First-principles data

a-W54B36N10 (generated by melt quenching) was studied in DFT (PBEsol) (remark: some light atoms bonded to each other; a learned potential made the glass), where its electronic density of states at the Fermi energy equals 0.40 states/(eV atom).

A random distribution of Hf on the Ta sublattice of Ta (space group Im-3m) (concentration of 12.0 per 100 host sites) was studied in LDA on PBEsol geometries, where its N(E_F) equals 1.4 states/(eV atom).

Within DFT (r2SCAN), a free-standing 0.21 nm thick (110) film of OsSi (space group Pm-3m) (1 atomic layer) (remark: magnetic here, unlike the bulk, perhaps spuriously) is found to have a N(E_F) of 0.661 states/(eV atom).

Within DFT (PBEsol), a-W36Si54C10 (generated by melt quenching) (remark: a learned potential made the glass) is found to have an electronic density of states at the Fermi energy of 0.39 states/(eV atom).

Within DFT (PBEsol), a random distribution of Cl on the Al sublattice of Al3Ti (space group I4/mmm) (D0₂₂-type, defect concentration 8% on the aluminum sublattice, 6.2 per 100 sites overall) is found to have a N(E_F) of 0.44 states/(eV atom).

Within DFT (PBEsol), antisite disorder in Ni3Si (space group Pm-3m) (long-range order parameter 0.74, where 1 is ordered and 0 random, begun with parallel moments) is found to have a N(E_F) of 0.64 states/(eV atom) and an energy per atom relative to the perfect crystal of 0.095 eV per atom.

Within PBEsol on rescaled r2SCAN geometries, a freestanding (10-11) thin film (t = 0.45 nm) of Ti (space group P6_3/mmc) (4-atomic-layer slab, Ti-terminated on both sides with an unrelaxed first interlayer spacing of 0.37 Å) is found to have a N(E_F) of 0.513 states/(eV atom).

Within RPBE on rescaled r2SCAN geometries, a freestanding (0001) thin film (t = 1.34 nm) of Re (space group P6_3/mmc) (6-layer slab) is found to have a N(E_F) of 0.702 states/(eV atom).

A free-standing wire, 0.49 nm across and running along [001], of Cu3Al (space group Pmmn) (with a the shorter of a and b, 7 atoms per period, composition Al2Cu5) was studied in DFT (r2SCAN) (remark: partly reconstructed from the ideal cut; magnetic here, unlike the bulk, perhaps spuriously; another spin state competes), where its N(E_F) equals 0.161 states/(eV atom).

Within PBEsol + non-self-consistent spin-orbit coupling on rescaled r2SCAN geometries, a freestanding (010) thin film (t = 0.69 nm) of PdSi (space group Pnma) (4-layer slab) is found to have a N(E_F) of 0.298 states/(eV atom).

A freestanding (100) thin film (t = 1.94 nm) of IrSi (space group Pnma) (atomic layers: 21, termination: Si on Ir (both surfaces), as-cut outer layer spacing: 1.00 Å) was studied in PBEsol + non-self-consistent spin-orbit coupling on rescaled r2SCAN geometries, where its N(E_F) equals 0.487 states/(eV atom).

Within r2SCAN on PBEsol geometries, chemical (antisite) disorder in TiSi (space group Pnma) (Bragg–Williams order parameter 0.75, with 1 for perfect order and 0 for complete disorder, initialized ferromagnetically) (remark: the lattice partly rebuilt itself on relaxing; a cell changed shape, which a film might not allow; this functional tends to overestimate metals' moments; relaxed without spin) is found to have a N(E_F) of 0.54 states/(eV atom) and an energy per atom relative to the perfect crystal of 0.303 eV per atom.

A random distribution of Ga on the Al sublattice of RuAl (space group Pm-3m) (50% of Al sites, equivalent to 25.0 per 100 total lattice sites) was studied in LDA on PBEsol geometries, where its N(E_F) equals 0.80 states/(eV atom).

A free-standing wire, 2 nm across and running along [110], of MoSi2 (space group I4/mmm) (106 atoms/cell, cell formula Mo36Si70) was studied in PBEsol on rescaled r2SCAN geometries (remark: functionals differ widely on its moments; its moments gain little, and may vanish with more k-points), where its N(E_F) equals 0.414 states/(eV atom).

A freestanding (110) thin film (t = 0.48 nm) of ScAl (space group Pm-3m) (2-layer slab) was studied in RPBE on rescaled r2SCAN geometries, where its N(E_F) equals 0.882 states/(eV atom).

Within LDA on PBEsol geometries, a-Ru30Ta45N25 (generated by melt quenching) (remark: a learned potential made the glass) is found to have an electronic density of states at the Fermi energy of 0.57 states/(eV atom).

A random distribution of Cu on the Si sublattice of NiSi2 (space group Fm-3m) (4% of Si sites, equivalent to 2.9 per 100 total lattice sites) was studied in DFT (PBEsol), where its N(E_F) equals 0.28 states/(eV atom).

A random distribution of Sn on the Ir sublattice of Ir (space group Fm-3m) (concentration of 12.0 per 100 host sites) was studied in LDA on PBEsol geometries, where its N(E_F) equals 0.89 states/(eV atom).

A freestanding (11-20) thin film (t = 0.64 nm) of Al3Ir (space group P6_3/mmc) (3-layer slab) was studied in DFT (r2SCAN), where its N(E_F) equals 0.336 states/(eV atom).

A random distribution of Ta on the Hf sublattice of HfN (space group Fm-3m) (24% of Hf sites, equivalent to 12.0 per 100 total lattice sites) was studied in r2SCAN on PBEsol geometries, where its N(E_F) equals 0.29 states/(eV atom).

A free-standing wire, 0.61 nm across and running along [100], of RhSi (space group Pnma) (12 atoms/cell, cell formula Rh6Si6) was studied in RPBE on rescaled r2SCAN geometries (remark: functionals differ widely on its moments), where its N(E_F) equals 0.921 states/(eV atom).

A random distribution of Ni on the Mo sublattice of Mo (space group Im-3m) (concentration of 3.0 per 100 host sites) was studied in DFT (PBEsol), where its N(E_F) equals 0.64 states/(eV atom).

Within LDA on PBEsol geometries, randomly placed Zr atoms on Cu sites in Cu (space group Fm-3m) (12.0 per 100 lattice sites) is found to have a N(E_F) of 0.45 states/(eV atom).

Within LDA on PBEsol geometries, chemical (antisite) disorder in ScSi (space group Cmcm) (long-range order parameter S = 0.75, with 1 fully ordered and 0 fully disordered) (remark: the lattice partly rebuilt itself on relaxing; a cell changed shape, which a film might not allow; not fully relaxed) is found to have a N(E_F) of 0.67 states/(eV atom) and an energy per atom relative to the perfect crystal of 0.287 eV per atom.